Calculated properties

Task: estimate the r2SCAN+rVV10 result for tetragonal silver tetrathiotungstate (Ag2WS4) (I-42m).
Answer: effective hole mass parallel to the ab plane 0.78 m₀ and mh* (∥ c) 39 m₀

Q: What does r2SCAN+rVV10 give for SrAgCrTe3 (P21/m)?
A: The mh* (∥ b) is 0.18 m₀, the m* of holes at 3° from the normal to (100) is 0.89 m₀ and the hole eff. mass (3° from c) is 2.5 m₀.